DFT results

1. (111)-oriented Heusler Ru₂MnGe surface, outermost layer Ge, subsurface Ru: r2SCAN work function Φ 5.17 eV
2. AgMg2AlTe4 in I-42m: r2SCAN+rVV10 computed SOC-corrected minimum direct gap 2.12 eV
3. (001)-oriented HfRh₄Zn₂Ga surface in P4/mmm, outermost layer a half layer of ZnGa, subsurface 2 Rh: r2SCAN surface energy per unit area 2.24 J/m^2
4. Zr3GeO8 in I-42m, interstitial H, in the growth that favours it most: r2SCAN with HSE06 band edges charge-state +1 formation energy (EF at the VB maximum) -1.75 eV, charge-state -1 formation energy (EF at the VB maximum) 6.64 eV
5. (001)-oriented TiCoP surface in Pnma, outermost layer Ti, subsurface P: r2SCAN surface energy per unit area 2.83 J/m^2
6. ZrSnS₄ in Pmn2₁: r2SCAN+rVV10 ΔHf -1.09 eV per atom
7. MgH4C4O6 in C2/c, (111) surface, ending in half a plane of H over O: r2SCAN filled surface-state level above Ev 0.55 eV, average surface stress (fxx + fyy)/2 (positive in tension) -0.1 N/m
8. m-hafnium dioxide, pair made of substitutional Zr on the Hf site and substitutional Ba on the Hf site: r2SCAN (remark: the host may rearrange around Ba_Hf–Zr_Hf(+1); a lower state of Ba_Hf–Zr_Hf(+1) may be missing; the host may rearrange around Ba_Hf–Zr_Hf(0)) (+1/0) donor level above the valence band 0.07 eV
9. MgMo₃S₄ in P1̄, excess electron self-trapped as a small polaron: r2SCAN (remark: no self-trapped carrier was found) self-trapping energy 0.00 eV
10. (110)-oriented molybdic oxide surface in Cmcm, outermost layer O, subsurface Mo, from the bulk band edges: HSE06 VBM depth below vacuum 8.63 eV; vs observed: MoO3 (Pnma): ionisation energy = 9.5 eV
11. (101̄1)-oriented AlTi₃N₂ surface in P6₃/mmc, outermost layer Ti (out of AlTiN), subsurface N, Al (out of AlTiN), Ti, Ti, TiN (out of AlTiN) and N: r2SCAN work function Φ 3.39 eV
12. BaBiSbO6 in P-31c, Ba vacancy, in equilibrium with the phases into which the crystal would decompose: r2SCAN with HSE06 band edges formation energy with the Fermi level at midgap 5.04 eV
13. Ta4MoFe in P4/mmm, (103) surface, ending in Ta4MoFe over Ta4MoFe: r2SCAN average surface stress (fxx + fyy)/2 (positive in tension) 3.4 N/m
14. gamma-Y2Si2O7 in P21/c, Mg on Y's site, in the growth that favours it most: r2SCAN with HSE06 band edges (remark: further charges may be stable) formation energy with the Fermi level at midgap 0.15 eV
15. BAs, V migration by the interstitial mechanism, zinc-blende, charge 0, unpaired electrons: 1: RPA+ on r2SCAN's orbitals (remark: If the spin changes on the way, to 3 unpaired electrons, the barrier in r2SCAN could be as low as 2.75 eV; If the spin changes on the way, to 3 unpaired electrons, the barrier in HSE06 could be as low as 2.60 eV; this method missed its lab check) E_mig for diffusion in three dimensions 3.28 eV
16. zinc monoselenide in F4̄3m, interstitial He (Heᵢ) diffusion, zinc-blende, neutral: HSE06 barrier to long-range migration in three dimensions 0.62 eV